Calculated properties

[HSE] Ag1 Hg2 O4 P1 (Pbam): calculated min. direct gap = 2.35 eV, calculated fundamental gap including spin–orbit effects = 2.37 eV, calculated SOC-corrected minimum direct gap = 2.37 eV